## clean W(110), reaction Mo(PhEt)2 → C16H19Mo* + H* (by C-H scission; Mo(PhEt)2 = bis(ethylbenzene)molybdenum) at a full inhibitor layer of butanethiol (bound by BuSH → C4H9* + S* + ½ H2; 2.7 per nm²), 1.48 nm² cell
r2SCAN+rVV10 results
remark: not checked against measurements; a structure isn't fully relaxed; an unconfirmed saddle; the inhibitors move aside, over an unknown barrier
transition-state energy (relative to the separated reactants): 0.65 eV
shift of the transition-state energy by the inhibitor (inhibited less uninhibited surface, each at its best site): 4.55 eV